Within ωB97X-D3(BJ), gaseous NF2⁻ (singlet, anion of: nitrogen difluoride) is found to have a Hirshfeld charge on the N atom of -0.43 e and a Hirshfeld charge on each F atom of -0.29 e. gaseous NiPr⁺ (doublet, rearranged, cation of: isopropylnitrene) was studied in ωB97X-D3(BJ), where its Hirshfeld charge on the N atom equals 0.07 e and its Hirshfeld spin population on the N atom equals 0.69. Within ωB97X-D3(BJ), gaseous NOI⁻ (doublet, in loosely held pieces, anion of: iodooxonitrogen) is found to have a Hirshfeld charge on the N atom of -0.03 e, a Hirshfeld charge on the O atom of -0.08 e, a Hirshfeld charge on the I atom of -0.90 e, a Hirshfeld spin population on the N atom of 0.65, a Hirshfeld spin population on the O atom of 0.35 and a Hirshfeld spin population on the I atom of 0.00.